GePtSi (#131) by DFT (LDA) (remark: doubtful: it includes the strain energy of another functional's geometry) → total-energy difference E − E(ordered P4/nmm) 45.47 meV/atom
In2AsP (P4/mmm) by GFN1-xTB (tight binding) → total-energy difference E − E(ordered P4/nmm) -19.29 meV/atom
AlBi₂GaSn (#131) by r2SCAN-L (remark: doubtful: it includes the strain energy of another functional's geometry) → total-energy difference E − E(ordered P4/nmm) -0.648 meV/atom